| Compound | Space group | System | Theory | Remark | Result |
|---|---|---|---|---|---|
| MgO | Fm-3m, No. 225 | Mg primary knock-on atom (PKA), struck atom bonded to 6 O, 97.2 eV transferred, single event, 184 atoms per cell, 0 K, initial momentum along [-0.1 0.11 -1], 8° off the direction to a bonded atom, O lying 2.1 Å downrange at a lateral offset of 0.3 Å | r2SCAN molecular dynamics | - | distance of the struck atom from its site (at 3.25 fs) 0.89 Å; distance of the struck atom from its site (at 4.5 fs) 1.18 Å; distance of the struck atom from its site (at 6.9 fs) 1.55 Å; distance of the struck atom from its site (at 10.3 fs) 1.83 Å; distance of the struck atom from its site (at 15.1 fs) 2.17 Å; distance of the struck atom from its site (at 22.96 fs) 2.64 Å |
| oxygen vacancy (V_O) close to the interface between amorphous Al2O3 and amorphous In3GaZn2O8 | - | 2.2 Å deep in a-Al2O3, measured from interface 1 | HSE | one site in one model; one charge is only metastable; this method missed its lab check | transition level above valence band of amorphous In3GaZn2O8 (+1/0) 2.58 eV |
| ilmenite phase of BaTiO3 | - | R-3 phase, no external stress | r2SCAN+rVV10 | not checked against measurements; the ilmenite-type cell's phonons weren't tested | mean bond length of Ba 2.724 Å; effective coordination number of Ba 7.2; mean bond length of Ti 1.967 Å; effective coordination number of Ti 5.7 |
| alpha-Si3N4 | - | Ta-for-Si substitution (TaSi), Wyckoff position 6c, coordinated by 4 N at an average distance of 1.74 Å | DD-RSH-CAM | - | distance from the Ta atom to its nearest neighbour, N (charge +1) 1.91 Å; displacement of the Ta atom from the lattice site (charge +1) 0.11 Å; distance from the Ta atom to its nearest neighbour, N (charge 0) 1.94 Å; displacement of the Ta atom from the lattice site (charge 0) 0.16 Å; distance from the Ta atom to its nearest neighbour, N (charge -1) 1.98 Å; displacement of the Ta atom from the lattice site (charge -1) 0.30 Å |
| gaseous PtMe2 | - | name: dimethylplatinum | ωB97X-D3(BJ) | - | zero-point energy 1.969 eV |
| T-phase (P4mm) PbTiO3 (001) layer between two grounded Pd (001) contacts | - | 17 cation planes thick, ending in PbO, fcc Pd strained to fit the film, abrupt single-domain model | HSE06 band edges on the r2SCAN+rVV10 line-up | this method missed its lab check | electron barrier (interface that the polarization points away from) 1.93 eV; electron barrier (interface that the polarization points toward) 1.14 eV; hole barrier (interface that the polarization points away from) 0.99 eV; hole barrier (interface that the polarization points toward) 1.77 eV |
| gas-phase reaction MoO → Mo + O | - | - | a collision-limit estimate on CCSD(T)//PBE0-D3(BJ) | not checked against measurements | log10 of an upper bound on the high-pressure rate constant in s⁻¹ (200 °C) -41.1; log10 of an upper bound on the high-pressure rate constant in s⁻¹ (300 °C) -31.3; log10 of an upper bound on the high-pressure rate constant in s⁻¹ (400 °C) -24.4 |
| a 5-atom Ag cluster on α-cristobalite SiO2(101) with 4.9 single silanols per nm² | - | lowest form found, unreacted with the surface | GGA-PBEsol | the same calculation in r2SCAN+rVV10 missed its lab check; may include a change of the surface itself; the flat form isn't level | energy to detach one atom as an isolated adatom 1.66 eV |
| ZrAu3 | Pmmn, No. 59 | axes labelled so that a is shorter than b | r2SCAN + Boltzmann transport | this method missed its lab check | phonon-limited resistivity at 673 K (along a) 74.3 μΩ cm; phonon-limited resistivity at 673 K (along b) 45.9 μΩ cm; phonon-limited resistivity at 673 K (along c) 95.1 μΩ cm; phonon-limited resistivity at 673 K (averaged over directions) 65.5 μΩ cm |
| monoclinic HfO2 | P21/c | C on O's site next to F on O's site, charge 0, spin 1/2, on the O site with 4 Hf at a mean 2.20 Å and the O site with 3 Hf at a mean 2.08 Å, about C1 symmetry, nucleus: O with 4 Hf at 2.15 to 2.29 Å, 2.57 Å from the atom with the most spin | r2SCAN on HSE06 geometries | this charge is never the stable one; in a test radical the isotropic part was over 25% off the all-electron value | isotropic ¹⁷O hyperfine coupling a -31.2 MHz; axial ¹⁷O hyperfine coupling b (A∥ = a + 2b) -10.6 MHz |
| Ir(111) (one adatom) | - | reaction Ir* + Hhfac(g) → Ir(hfac)(g) + 0.5 H2(g) at the added Ir atom (originally bonded to 3 Ir), surface unit cell of 1.59 nm² | r2SCAN+rVV10 | not checked against measurements | overall reaction energy per atom removed 3.50 eV |
| one Au atom on free-standing graphene with a divacancy whose 4 rim atoms each carry one H | - | where it lands, in a periodic sheet of 74 atoms | r2SCAN+rVV10 | - | work function (on the atom's side) 4.49 eV |
| bare Co(0001) surface | - | surface Co atom (bonded to 9 Co, and to 2 C of the adsorbate; 0.1 Å above the adsorbate-free surface's top heavy atom; one of 2 alike) beside intact adsorbed pyrrole, adsorbed at a surface density of 1.19 × 10¹⁴ per cm² | r2SCAN ΔSCF on r2SCAN+rVV10 geometries | its lab check passed, but had no case like this; about the mean of a spin-split line | core-level Co 2p3/2 binding-energy shift (relative to the substrate's own line) -0.06 eV; initial-state part of the Co 2p3/2 shift (relative to the substrate's own line) -0.26 eV; final-state (screening) part of the Co 2p3/2 shift (relative to the substrate's own line) 0.20 eV |
| gaseous Al(OiPr) | - | name: isopropoxoaluminium | binary-encounter-Bethe (BEB) theory on Hartree-Fock orbitals with an ωB97M-V threshold | not checked against measurements | peak total electron-impact ionization cross section 12.4 Å²; electron energy at the peak of the ionization cross section 71 eV |
| dissociative (e,2e) reaction of gas-phase TaHCl leading to neutral TaCl and the H⁺ ion | - | - | B2GP-PLYP-D3(BJ)//ωB97X-D3(BJ) | not checked against measurements; includes a large, rough spin-orbit shift; a ground state's spin is unsure; spin-contaminated | thermochemical threshold energy at 0 K 16.41 eV |
| bare (001) surface of C54-TiSi2 | - | C atom (bonded to 2 C and O, and to Si of the surface) of intact adsorbed acetylacetone (enol), adsorbed at a surface density of 0.64 × 10¹⁴ per cm² | r2SCAN ΔSCF on r2SCAN+rVV10 geometries | not checked against measurements; the thin slab distorts; the surface is metastable, as it has a lower form | core-level C 1s binding-energy shift (relative to C bonded to O and 2 C in gaseous Hacac, 1.31, 1.38 and 1.49 Å from its heavy neighbours, after adding the adsorbate-free surface's work function) -3.00 eV; initial-state part of the C 1s shift (relative to C bonded to O and 2 C in gaseous Hacac, 1.31, 1.38 and 1.49 Å from its heavy neighbours, after adding the adsorbate-free surface's work function) -0.41 eV; final-state (screening) part of the C 1s shift (relative to C bonded to O and 2 C in gaseous Hacac, 1.31, 1.38 and 1.49 Å from its heavy neighbours, after adding the adsorbate-free surface's work function) -2.59 eV |